Computed values

Au4PdSn (C2/m), +2.25% biaxial strain in the (010) plane, other dimensions held
functional: LDA
calculated band gap: 0.00 eV